Calculated properties

crystal; space group; system; theory; remark; result
zinc metasilicate; R32, rhombohedral; -; SevenNet-l3i5 (machine-learned potential); -; lowest zone-centre optic mode frequency (negative when imaginary) 70.89 cm⁻¹
LiCaF3 (lithium calcium fluoride); Pm-3m, cubic; -; GGA-PBE; -; "lowest zone-centre optic mode frequency (negative when imaginary) -97.08 cm⁻¹; one-third of the trace of the high-frequency dielectric tensor 2.428; long-wavelength refractive index n∞ averaged over polarisation directions 1.558; signed birefringence (nε − nω) 0.000"
RbAgF3; Pm-3m; -; GGA-PBEsol; -; lowest zone-centre optic mode frequency (negative when imaginary) 72.19 cm⁻¹
intermetallic Co3NiTi2; Amm2, orthorhombic; -; SevenNet-l3i5 (machine-learned potential); doubtful: it relaxed to a cell whose proportions differ from the given one's by over 8%; lowest zone-centre optic mode frequency (negative when imaginary) 93.50 cm⁻¹
Hf2ZrSnS8 (hafnium zirconium tin sulfide); R3m, rhombohedral; -; SevenNet-l3i5 (machine-learned potential); -; lowest zone-centre optic mode frequency (negative when imaginary) 28.69 cm⁻¹
HgZnSeTe; R3m, rhombohedral; -; Stillinger-Weber (force field); -; lowest zone-centre optic mode frequency (negative when imaginary) 56.52 cm⁻¹
TiSiC2; R3m; -; GGA-PBEsol; -; "lowest zone-centre optic mode frequency (negative when imaginary) 164.2 cm⁻¹; one-third of the trace of the high-frequency dielectric tensor 13.28; long-wavelength refractive index n∞ averaged over polarisation directions 3.644"
tungsten(IV) sulfide; -; two-dimensional crystal, biaxial in-plane strain ε = -0.75%; Stillinger-Weber (force field); -; lowest zone-centre optic mode frequency (negative when imaginary) 277.3 cm⁻¹